Calculated properties

formula	system	theory	remark	result
B–O bond scission in B(OH)$_{2}$-OB(OH)$_{2}$, a molecular model of B$_{2}$O$_{3}$, via acidic hydrolysis with H$_{3}$O⁺ in water	3 further explicit waters, etchant at 1 mol/L, associative path	LC-ωPBE-D3(BJ)/SMD//B3LYP-D4	this method missed its lab check; probably too high, as the hydronium must stay beside the bond	relative Gibbs energy of the pre-reactive complex (25 °C, separated reactants as zero) 30.3 kJ/mol; ΔG of TS1 for B-O bond formation at 25 °C with respect to the separate reactants 66.8 kJ/mol; G(first intermediate, adduct) − G(separated reactants) at 25 °C 55.1 kJ/mol; G$_{rel}$ of the 2nd TS (H transfer, 25 °C, reference: reactants at infinite separation) 56.8 kJ/mol; relative free energy at 25 °C of the adduct formed as the second intermediate, with the sum of the isolated reactants set to zero 58.0 kJ/mol; Gibbs free energy change from the isolated reactants to the third transition state (coupled B-O cleavage and H transfer) at 25 °C 65.2 kJ/mol
aqueous cleavage of the Si-F bond of Si(OSiH3)(OH)2-F (a cluster model of fluorinated SiO2) by acid hydrolysis with H3O⁺	3 further explicit waters, etchant at 1 mol/L, associative path	ωB97M-V/SMD//B3LYP-D4	this method missed its lab check; probably too high, as the hydronium must stay beside the bond	relative Gibbs energy of the pre-reactive complex (25 °C, separated reactants as zero) 32.5 kJ/mol; ΔG of TS1 for Si-O bond formation at 25 °C with respect to the separate reactants 65.0 kJ/mol; G(first intermediate, adduct) − G(separated reactants) at 25 °C 61.0 kJ/mol; G$_{rel}$ of the 2nd TS (H transfer, 25 °C, reference: reactants at infinite separation) 87.9 kJ/mol; relative free energy at 25 °C of the adduct formed as the second intermediate, with the sum of the isolated reactants set to zero 82.7 kJ/mol; Gibbs free energy change from the isolated reactants to the third transition state (coupled Si-F cleavage and H transfer) at 25 °C 101.4 kJ/mol
reaction of HF with the zirconium silicate model compound Zr(OH)$_{3}$-OSi(OH)$_{3}$ to break the Zr–O bond under aqueous conditions	3 further explicit waters, etchant at 1 mol/L, a path on which the metal first binds the new group	r²SCAN-D4/SMD//B3LYP-D4	this method missed its lab check; includes the metal's uptake of water; the metal may hold too few waters; forms with a further bridge, which can be much lower, were left out	relative Gibbs energy of the pre-reactive complex (25 °C, separated reactants as zero) -50.2 kJ/mol; ΔG of TS1 for Zr-F bond formation at 25 °C with respect to the separate reactants -15.1 kJ/mol; free-energy difference at 25 °C (first intermediate, with the bond intact and a non-water entering group attached to the metal, minus separated reactants) -82.3 kJ/mol; G(TS2, 2 H transfers) − G(separated reactants) at 25 °C -42.4 kJ/mol; Gibbs free energy change at 25 °C from the separated reactants to the second intermediate, with the bond intact and a new non-water ligand on the metal center -46.4 kJ/mol; ΔG(TS3, Zr–O cleavage) vs. separated reactants at 25 °C -32.8 kJ/mol
the aqueous cleavage of the Zn-O bond of Zn(OH)(H2O)2-OZn(OH)(H2O)2 (a cluster model of an oxide of In, Ga, Zn or Sn, such as IGZO or ITO) by oxalic acid	3 further explicit waters, etchant at 1 mol/L, a path on which the metal first binds the new group	ωB97M-V/SMD//B3LYP-D4	this method missed its lab check; includes the metal's uptake of water; the metal may hold too few waters; forms with a further bridge, which can be much lower, were left out	relative Gibbs energy of the pre-reactive complex (25 °C, separated reactants as zero) -73.4 kJ/mol; ΔG of TS1 for Zn-O bond formation at 25 °C with respect to the separate reactants -66.2 kJ/mol; free-energy difference at 25 °C (first intermediate, with the bond intact and a non-water entering group attached to the metal, minus separated reactants) -84.6 kJ/mol; relative free energy of TS2 at 25 °C (Zn-O bond formation, separated reactants taken as zero) -75.5 kJ/mol; Gibbs free energy change at 25 °C from the separated reactants to the second intermediate, with the bond intact and a new non-water ligand on the metal center -104.2 kJ/mol; ΔG(TS3, Zn–O cleavage) vs. separated reactants at 25 °C -75.2 kJ/mol
breaking of the silicon-silicon bond in Si(OH)$_{3}$-SiH$_{3}$ (a molecular model of silicon) by the NH$_{2}$O⁻ ion in water	3 further explicit waters, etchant at 1 mol/L, associative path	DLPNO-CCSD(T)/CBS//B3LYP-D4 plus ωB97M-V/SMD solvation	this method missed its lab check	relative Gibbs energy of the pre-reactive complex (25 °C, separated reactants as zero) -31.1 kJ/mol; ΔG of TS1 for Si-O bond formation at 25 °C with respect to the separate reactants 9.8 kJ/mol; G(first intermediate, adduct) − G(separated reactants) at 25 °C -3.8 kJ/mol; ΔG(TS2, Si–Si cleavage) vs. separated reactants at 25 °C 16.1 kJ/mol; ΔG(IM2) relative to isolated reactants (bond cleaved, new group on central atom, T = 25 °C) -14.0 kJ/mol; Gibbs energy ΔG of transition state 3 (hydrogen transfer step) with respect to infinitely separated reactants at 25 °C -11.3 kJ/mol
the aqueous cleavage of the Si-Si bond of SiF2-Si on an edge of a ten-atom cage cut from silicon and capped with H, as on a (100) face (a cluster model of silicon) by OH⁻	3 further explicit waters, etchant at 1 mol/L, associative path	ωB97M-V/SMD//B3LYP-D4	this method missed its lab check	relative Gibbs energy of the pre-reactive complex (25 °C, separated reactants as zero) 33.9 kJ/mol; G(first intermediate, adduct) − G(separated reactants) at 25 °C -55.5 kJ/mol; ΔG(IM2) relative to isolated reactants (bond cleaved, new group on central atom, T = 25 °C) -46.8 kJ/mol; Gibbs energy ΔG of transition state 3 (hydrogen transfer step) with respect to infinitely separated reactants at 25 °C -34.0 kJ/mol; Gibbs free energy change from the separated reactants to the product complex at 25 °C -156.2 kJ/mol
the aqueous cleavage of the Si-Si bond of SiH-Si at a corner of a ten-atom cage cut from silicon and capped with H, as on a (111) face (a cluster model of silicon) by HF2⁻	3 further explicit waters, etchant at 1 mol/L, associative path	ωB97M-V/SMD//B3LYP-D4	this method missed its lab check	relative Gibbs energy of the pre-reactive complex (25 °C, separated reactants as zero) 29.4 kJ/mol; ΔG‡(TS1) relative to separated reactants (Si–F formation + 2 H transfers, 25 °C) 72.2 kJ/mol; ΔG(INT) vs. separated reactants (adduct, 25 °C) 61.7 kJ/mol; relative Gibbs free energy of transition state 2 at 25 °C (Si–Si bond cleavage and H transfer, separated reactants taken as zero) 112.8 kJ/mol; Gibbs free energy change from the separated reactants to the product complex at 25 °C -43.2 kJ/mol
the aqueous cleavage of the Si-N bond of Si(NH2)2(OH)-NHSiH3 (a cluster model of silicon nitride) by water (helped by NH3)	3 further explicit waters, etchant at 1 mol/L, associative path	r²SCAN-D4/SMD//B3LYP-D4	this method missed its lab check	relative Gibbs energy of the pre-reactive complex (25 °C, separated reactants as zero) 13.3 kJ/mol; free energy of TS1 (Si–O formation with H transfer) relative to the isolated reactants at 25 °C 44.8 kJ/mol; G(first intermediate, adduct) − G(separated reactants) at 25 °C 42.2 kJ/mol; relative free energy at 25 °C of the adduct formed as the second intermediate, with the sum of the isolated reactants set to zero -9.7 kJ/mol; Gibbs energy ΔG of transition state 3 (hydrogen transfer step) with respect to infinitely separated reactants at 25 °C 22.5 kJ/mol; ΔG(INT3, adduct) vs. separated reactants at 25 °C 24.9 kJ/mol